Calculated properties

crystal  space group  theory  result
V4WMo3 intermetallic  Pmmm, orthorhombic  r2SCAN  K0 242 GPa
In2MoSbO8  Cmmm  HSE06  calculated band-gap energy 2.7 eV